Calculated properties

low-density a-InGaZnO₄ model with ρ = 4.75 g·cm⁻³, Zn atom (bonded to 4 O; 2.46 Å from the defect) at interstitial H (charge -1; as a hydroxyl; nearest metals Zn at 2.4 Å, Zn at 2.4 Å, Zn at 2.5 Å, Zn at 2.5 Å and Ga at 2.6 Å)
functional: DFT-r2SCAN
remark: not checked against measurements; a learned potential made the glass; it may ionize in a larger cell; metals trap two of the electrons, and in HSE06 such forms are almost never as stable as charge +1; without the cell's charged background, about 0.2 eV higher per unit of positive charge; with the core hole its sign may differ
initial-state Zn 1s core-level shift (CLS) from the mean Zn binding energy in the defect-free film: 0.12 eV
Zn 1s binding energy shift in the initial-state approximation, relative to the same atom without the defect: 0.04 eV

α-cristobalite SiO₂(101) surface with 4.9 single silanol groups per nm², N atom (in C6H20HfN3O3Zr; bonded to 2 C and Hf; accepting an H bond from O; one of 3 alike) of the adsorbed product of the step Zr-O-H* + Hf(NMe2)4 → Zr-O-Hf(NMe2)3* + HNMe2 (earlier: ZrCl4 binds at O-H and loses Cl as HCl, then H2O replaces the grafted group's Cl with OH, releasing HCl (three times)), surface concentration Γ = 0.61 nm⁻²
functional: HSE06 ΔSCF on r2SCAN+rVV10 geometries
remark: not checked against measurements; the product may have lower forms
N 1s binding energy minus that of N bonded to 2 C and one Hf in Hf(NMe2)4 gas: 0.05 eV

Si(100)-(2×1), with one OH and one H on each dimer, and every OH on the same side of the row, reaction OH* + BuSH → SBu* + H2O (BuSH = butanethiol), 1.18 nm² cell, gas at 10 Pa
functional: transition-state theory on rev-vdW-DF2//r2SCAN+rVV10
remark: not checked against measurements
Arrhenius activation energy for desorption of the gaseous product at 250 °C: 0.37 eV
log10 of the rate coefficient for desorption of the gaseous product in s⁻¹ at 250 °C: 12.4

Mg segregated at the Σ9 (221)[11̄0] symmetric tilt grain boundary in bcc Mo, Mo-site substitution, d = 2.3 Å from the GB plane, GB area per solute 0.89 nm²
functional: DFT-r2SCAN
remark: this method missed its lab check
ΔE_seg (bulk Mo substitutional reference, negative = exothermic segregation): -0.45 eV

c-In₂O₃, Mo substitutional on In, ground-state structure at each charge state q
functional: DFT-HSE06
remark: the supercell may bias an open shell's anisotropy; not checked against measurements
lowest eigenvalue of the elastic dipole tensor in charge state +1, with the Fermi level at the VBM (positive for lattice expansion): -5.2 eV
elastic dipole P_mid (intermediate eigenvalue, positive for outward expansion of the crystal), charge +1, EF = VBM: -4.5 eV
highest elastic dipole principal value for the defect with charge +1, Fermi level at the top of the valence band (expansion positive): -3.7 eV

HfO₂ [#29], C substitutional on O, site 4a, local environment Hf: 4, O: 3, mean bond length at the site 2.33 Å
functional: DFT-HSE06
emission FWHM at room temperature for hole capture in charge state -2: 0.66 eV

the reaction Ru(dmpd)2* → Ru(dmpd)* + dmpd* on Ru(10-11), dmpd: 2,4-dimethylpentadienyl
functional: harmonic transition-state theory on RPBE//rev-vdW-DF2
remark: the path may rise further; only an estimate, as no saddle converged
log10 kb (s⁻¹ per site, unit coverages) at 300 °C: -23.5
log10 of the fraction of gas-phase collisions with the surface that lead to reaction at 300 °C: -20.6